Computed values

According to rev-vdW-DF2, the band of the symmetric C-H stretch of CH2 bonded to C and three Ru (one mode per cell) at the reacting site after the step ZnEt2 → ZnEt* + Et* on uncovered (0001) face of ruthenium (simulation cell of 1.0 nm²) (remark: not checked against measurements; the product may have lower forms) has an IIR per cell (E ⊥ surface) of 2.0 km/mol.

According to HSE06 at r2SCAN's lattice, the Al(Sc)-Zr(Sc) complex in cubic scandium oxide in Ia-3 (charge state -1, C1 symmetry) has an average distance between the defect Al and its 3 neighbouring O atoms in a supercell of 80 lattice sites sampled at a single k-point of 1.929 Å.

At the PBEsol level, boundary diffusion of Ge along the commensurate (coincidence) Cu(111)/3C-SiC(111) interface, Si termination (commensurate 13:9 interface supercell, rotated 13.9°, SiC strained -1.4%/-1.4%) (remark: the same calculation in r2SCAN missed its lab check; an idealized interface) shows a ΔE_seg (reference: most stable solute site in bulk Cu, negative = segregation favored) of -0.33 eV.

At the DD-r2SCAN level, the Hf(Al)-Zn(Al) complex in corundum (alumina) (global-minimum configuration found for each charge state) (remark: the supercell may bias an open shell's anisotropy; not checked against measurements) shows an algebraically smallest eigenvalue of Pij, the elastic dipole tensor, in the -1 charge state with EF at the valence-band edge (positive if the crystal expands) of 21.1 eV, a P2 (principal elastic dipole components ordered P1 ≤ P2 ≤ P3, positive = expansive), q = -1, EF = E_VBM of 32.1 eV and a most positive principal value of the elastic dipole tensor for charge state -1, Fermi level pinned at the VBM (positive for an expansive defect) of 37.1 eV.